Computed values

| Crystal | Space group | Theory | Energy of formation [eV per atom] |
|---|---|---|---|
| Nb6Cr5Mn intermetallic | Immm | r²SCAN | 0.1 |
| Zr4Cu2In5 intermetallic | P2/m | r²SCAN | -0.3 |
| silver chromium fluoride (AgCrF4) | Pmna | r²SCAN+U | -2.4 |
| apatite-type Ba5V3O12Cl | - | r²SCAN | -3.1 |
| MnV(PO4)2 | P1 | r²SCAN+U | -2.5 |
| C19H17NS | P-1 | r²SCAN+rVV10 | 0.0 |
| Mn3Cm2Sb3O14 | C2/m | r²SCAN+U | -2.3 |
| Cs2Pu2O7 | C2/m | r²SCAN+U | -2.6 |
| ZrRhPtGa | I-4m2 | r²SCAN | -1.0 |
| lanthanum tin germanide (LaSnGe2) | P4/mmm | r²SCAN | -0.4 |
| TiPt8Cu2 intermetallic | C2/m | r²SCAN | -0.4 |
| Ba2Ag4Zn3Sn intermetallic | P-4m2 | r²SCAN | -0.2 |
| Nb2Co3Ir3 | P-6m2 | r²SCAN | -0.4 |
| BaMg2Ag3 intermetallic | Cmcm | r²SCAN | -0.2 |
| UCoSbH2 | P6_3/mmc | r²SCAN | -0.4 |
| Hf12ZrN7 | R-3 | r²SCAN | -1.3 |
| Zr3PN6 | Cmc21 | r²SCAN | -1.4 |
| Y6Rh5Au | Cmmm | r²SCAN | -0.9 |
| cesium manganese bromide (Cs3MnBr5) | I4/mcm | r²SCAN+U+rVV10 | -1.8 |
| Y2Pt5Cu2Au intermetallic | P4/mbm | r²SCAN | -0.8 |
| vanadium tin antimonide (V6SnSb) | Amm2 | r²SCAN | -0.1 |
| strontium cobalt rhodium germanide (SrCoRhGe2) | I-4m2 | r²SCAN | -0.6 |
| TlAg2AuBr8 | P-1 | r²SCAN+rVV10 | -0.4 |
| MnFe3Cr2(PO4)6 | P1 | r²SCAN+U | -2.3 |
| Y2ZrCu intermetallic | P4/mmm | r²SCAN | 0.0 |
| KCuTiTeSe2 | Cmcm | r²SCAN+rVV10 | -1.0 |
| InSnS2Br | P2_1/m | r²SCAN+rVV10 | -0.7 |
| rubidium potassium arsenide (Rb4K5As3) | C2/m | r²SCAN+rVV10 | -0.4 |
| strontium lanthanum telluride (SrLa2Te4) | Imma | r²SCAN+rVV10 | -1.8 |
| silver mercury uranium sulfide (Ag2Hg2US6) | C2/m | r²SCAN+rVV10 | -0.5 |
| cesium thallium vanadium iodide (Cs2TlVI6) | C2/m | r²SCAN+U+rVV10 | -1.1 |
| Tl2BaTa2O7 | I4/mmm | r²SCAN | -2.6 |